First-principles data

formula, space group, case, functional, result
Mg2Ir2Si, C2/m, -, HSE06, average DOS within approximately ±0.4 eV of the Fermi level 0.293 states/eV per atom
Nb6O, C2/m, "neutral vacant O site (Va_O), 28 atoms per supercell", HSEsol, average DOS within approximately ±0.4 eV of the Fermi level 0.697 states/eV per atom
Hf3Co6B3Si2Ge, Fmm2, -, r2SCAN, average DOS within approximately ±0.4 eV of the Fermi level 0.436 states/eV per atom; HfCo2BSi–HfCo2BGe mixing energy (I4mm endmembers as reference) 2.992 meV atom⁻¹
LaPt4Zn6, P-6m2, -, HSE06, average DOS within approximately ±0.4 eV of the Fermi level 0.305 states/eV per atom
Cu2Al3, P-3m1, "As substituting for Cu, 1 in 12", r2SCAN, average DOS within approximately ±0.4 eV of the Fermi level 0.252 states/eV per atom
La2Pt4SnSi3, P-4m2, -, OFR2, average DOS within approximately ±0.4 eV of the Fermi level 0.508 states/eV per atom
Ca2InBi5, I4/mmm, "neutral Ca-on-Bi antisite (Ca_Bi) (next to 6 Bi, 4 Ca and 2 In), 32 atoms per supercell", AM05, average DOS within approximately ±0.4 eV of the Fermi level 0.522 states/eV per atom
Hf4RhCu, P4/mmm, "Fe replacing Cu (Fe_Cu), substituted fraction x = 1/4", HSE12, average DOS within approximately ±0.4 eV of the Fermi level 0.443 states/eV per atom
Nb5Si3, Fmmm, "Sr replacing Nb (Sr_Nb) (site 1 of 3), substituted fraction x = 1/20", rMS-RPBEl, average DOS within approximately ±0.4 eV of the Fermi level 0.421 states/eV per atom
Y2CuSe, R-3m, -, r2SCAN, average DOS within approximately ±0.4 eV of the Fermi level 0.697 states/eV per atom
PtAgF6, P-31c, -, PBEsol, average DOS within approximately ±0.4 eV of the Fermi level 0.790 states/eV per atom; isotropic shear modulus μ (Hill approximation) 6.79 GPa; Hill Young's modulus EH 18.95 GPa; elastic stiffness constant C11 41.65 GPa; elastic stiffness constant C12 20.08 GPa; elastic stiffness constant C13 25.29 GPa
Ti2InN, R-3m, -, LDA, average DOS within approximately ±0.4 eV of the Fermi level 0.579 states/eV per atom
TaGe2, P3212, "W replacing Ta (W_Ta), substituted fraction x = 1/9", LDA, average DOS within approximately ±0.4 eV of the Fermi level 0.324 states/eV per atom
TaRh2Ni, P4/mmm, -, r²SCAN+rVV10, average DOS within approximately ±0.4 eV of the Fermi level 0.640 states/eV per atom
Hf3Te2, I4/mmm, "Gd replacing Hf (Gd_Hf) (10-fold site), substituted fraction x = 1/15", r²SCAN+D3(BJ), average DOS within approximately ±0.4 eV of the Fermi level 0.567 states/eV per atom; spin polarisation in the vicinity of the Fermi level -2.54 %; M_tot per cell 7.091 Bohr magnetons; highest spin magnetic moment among all atomic sites 7.305 Bohr magnetons
B2 RuSi, -, "Ag replacing Si (Ag_Si), substituted fraction x = 1/16", PBEsol, average DOS within approximately ±0.4 eV of the Fermi level 0.251 states/eV per atom
Ta5NbC3, P3m1, -, r2SCAN, average DOS within approximately ±0.4 eV of the Fermi level 0.260 states/eV per atom
ScW5, C2/m, -, r2SCAN, average DOS within approximately ±0.4 eV of the Fermi level 0.669 states/eV per atom
WInO4, P21/c, "S substituting for O (2-fold site), 1 in 16", r²SCAN+D3(BJ)-ATM, average DOS within approximately ±0.4 eV of the Fermi level 0.338 states/eV per atom
Zr2MoRh, P4/mmm, "Pb replacing Mo (Pb_Mo), substituted fraction x = 1/8", r2SCAN, average DOS within approximately ±0.4 eV of the Fermi level 0.759 states/eV per atom
Sr2IrPdO6, P-1, "neutral vacant Sr site (Va_Sr), 30 atoms per supercell", HSE06, average DOS within approximately ±0.4 eV of the Fermi level 0.091 states/eV per atom; spin polarisation in the vicinity of the Fermi level 71.16 %; M_tot per cell 7 Bohr magnetons; highest spin magnetic moment among all atomic sites 1.203 Bohr magnetons
L12 TiRh3, -, "Ru replacing Ti (Ru_Ti), substituted fraction x = 1/8", BEEF-vdW, average DOS within approximately ±0.4 eV of the Fermi level 0.905 states/eV per atom
Sc3Hf, Pmmn, -, r2SCAN, average DOS within approximately ±0.4 eV of the Fermi level 1.435 states/eV per atom; isotropic shear modulus μ (Hill approximation) 37.18 GPa; Hill Young's modulus EH 94.22 GPa; ν_VRH 0.267; aggregate compressional wave velocity VP 4.636 km s⁻¹; polycrystalline transverse sound velocity 2.613 km s⁻¹
Mg14NiSn, P-6m2, "neutral B interstitial, 32-atom cell", HISS, average DOS within approximately ±0.4 eV of the Fermi level 0.306 states/eV per atom